{"compound": "Ca4Hf3O10", "space_group": "I4/mmm", "method": "mTASK", "mean electron effective mass [electron masses]": 0.55}
{"compound": "CaZnAsI", "space_group": "R-3m", "system": "strained +3.6% in shear between [1-100] and [0001]", "method": "SOGGA", "mean electron effective mass [electron masses]": 0.13}
{"compound": "PNS2Cl6", "space_group": "Immm", "method": "rev-vdW-DF2", "mean electron effective mass [electron masses]": 0.68}
{"compound": "InGaAl8As4P6", "space_group": "Pm", "method": "DFT-r2SCAN", "remark": "doubtful", "mean electron effective mass [electron masses]": 0.34}
{"compound": "MgMnSe2", "space_group": "P-4m2", "system": "+1% biaxial strain in the (001) plane", "method": "DFT-HSE06", "mean electron effective mass [electron masses]": 0.17}
{"compound": "Na4Cu2I5Cl", "space_group": "C2/m", "method": "DFT-HSE06", "mean electron effective mass [electron masses]": 0.27}
{"compound": "ordered GeSe0.5Te0.5", "system": "2D sheet", "method": "DFT-PBEsol", "mean electron effective mass [electron masses]": 0.10}
{"compound": "C7H3ClN2O2", "space_group": "P-1", "system": "biaxially strained by +1.5% in the (001) plane", "method": "r2SCAN+rVV10", "mean electron effective mass [electron masses]": 9.22}
{"compound": "Cs4CdIn2Cl12", "space_group": "R-3m", "method": "DFT-PBEsol", "mean electron effective mass [electron masses]": 0.33}
{"compound": "Sn3TeSeS4", "system": "2D sheet", "method": "DFT (LDA)", "remark": "doubtful", "mean electron effective mass [electron masses]": 0.33}
{"compound": "LiYTi2O6", "space_group": "R3", "method": "GLLB-SC", "mean electron effective mass [electron masses]": 2.99}
{"compound": "Ga2Se2Te", "space_group": "I4_1md", "system": "+1.5% (001) biaxial strain, out-of-plane dimension fixed", "method": "SOGGA", "mean electron effective mass [electron masses]": 0.36}
{"compound": "V2WO8", "space_group": "Cmm2", "system": "biaxially strained by +1% in the (001) plane", "method": "DFT-r2SCAN", "mean electron effective mass [electron masses]": 0.85}
{"compound": "RbCaLuF6", "space_group": "P-6", "method": "DFT-PBEsol", "mean electron effective mass [electron masses]": 0.52}
{"compound": "PbHfSiO5", "space_group": "C2/c", "method": "DFT-HSE06", "remark": "doubtful", "mean electron effective mass [electron masses]": 1.33}
{"compound": "AgGaSe2O8", "space_group": "C2/m", "system": "uniaxially strained by +3.6% along [001]", "method": "DFT-PBEsol", "mean electron effective mass [electron masses]": 0.42}
{"compound": "LiNbO3-type ZnSnO3", "space_group": "R3c", "system": "uniaxially strained by +2.4% along [1-100]", "method": "DFT-r2SCAN", "mean electron effective mass [electron masses]": 0.22}
{"compound": "InGa3Al4P8", "space_group": "R3m", "method": "DFT-r2SCAN", "mean electron effective mass [electron masses]": 0.36}
{"compound": "Au2N2C2SO", "space_group": "Pm", "method": "r2SCAN+D3(BJ)", "mean electron effective mass [electron masses]": 0.92}
{"compound": "Al2B4N3As3", "space_group": "Amm2", "method": "r2SCAN+D3(BJ)", "mean electron effective mass [electron masses]": 0.43}
{"compound": "Ca3BiClBr2", "space_group": "P4/mmm", "method": "DFT-r2SCAN", "mean electron effective mass [electron masses]": 0.42}
{"compound": "Li2BeSiTe4", "space_group": "P1", "system": "+4.5% biaxial strain in the (001) plane, other dimensions held", "method": "DFT-PBEsol", "remark": "doubtful", "mean electron effective mass [electron masses]": 0.46}
{"compound": "K2PdSe2", "space_group": "Cmc21", "system": "on the lattice of K2PdS2", "method": "DFT-r2SCAN", "mean electron effective mass [electron masses]": 0.67}
{"compound": "Li2MgCdP2", "space_group": "P-4m2", "method": "DFT-r2SCAN", "mean electron effective mass [electron masses]": 0.32}
{"compound": "LuAlO3", "space_group": "R3m", "method": "DFT-r2SCAN", "mean electron effective mass [electron masses]": 1.55}
{"compound": "BaGa4O7", "space_group": "Pmn2_1", "system": "biaxially strained by +1% in the (001) plane", "method": "DFT-PBEsol", "mean electron effective mass [electron masses]": 0.33}
{"compound": "RbZnAs", "space_group": "P63/mmc", "method": "DFT-HSE06", "mean electron effective mass [electron masses]": 0.09}
{"compound": "C6H9N5Pd", "space_group": "P-1", "system": "at 4 GPa", "method": "rVV10", "remark": "doubtful", "mean electron effective mass [electron masses]": 3.99}
{"compound": "KPF6", "space_group": "R-3", "system": "+1.8% shear strain between [0001] and [11-20]", "method": "DFT-r2SCAN", "mean electron effective mass [electron masses]": 0.61}
{"compound": "Cs2ZnSi", "space_group": "Cmcm", "system": "-3% biaxial strain in the (001) plane, other dimensions held", "method": "DFT-HSE06", "mean electron effective mass [electron masses]": 0.44}
{"compound": "NaCdInCl6", "space_group": "P312", "method": "DFT-r2SCAN", "mean electron effective mass [electron masses]": 0.50}
{"compound": "gamma-Mg2GeO4", "system": "at p = 5 GPa", "method": "DFT-HSE06", "mean electron effective mass [electron masses]": 0.35}